At the dielectric-dependent PBE0 level, GaN with a Sc$_{0.8}$Nb$_{0.2}$O$_{1.7}$ overlayer (remark: a learned potential made the glass) shows a theoretical forbidden gap width of the dielectric of 5.57 eV.

According to dielectric-dependent PBE0, 4H-SiC with a Si$_{0.6}$Sc$_{0.4}$O$_{1.8}$ overlayer (remark: a learned potential made the glass) has a theoretical forbidden gap width of the dielectric of 7.85 eV.